[MN12-SX] Ca3SiO5 (P63mc): calculated maximum gap around the Fermi energy = 3.910 eV, calculated energy gap between occupied and unoccupied states = 3.910 eV